Calculated properties

r²SCAN+rVV10//rev-vdW-DF2 predicts that the reaction Rh(CH2CHCHCH2)(Cp)* + O* → Rh(Cp)* + CH2CHCH(CH2)O* on Rh(100) (remark: this method puts whole depositions too far uphill; an adsorbate's ring lies on the surface, and has nearly left its metal) has a ΔE_rxn (species adsorbed separately) of 0.48 eV.
r²SCAN + Kubo-Greenwood on PBEsol geometries gives randomly placed Ge atoms on Mo sites in Mo (Im-3m) (3.0 per 100 lattice sites, atoms at rest, averaged over directions) a residual resistivity ρ_0 of 21.9 uOhm cm and a concentration-normalised residual resistivity of the defects of 7.3 μΩ cm per % of sites.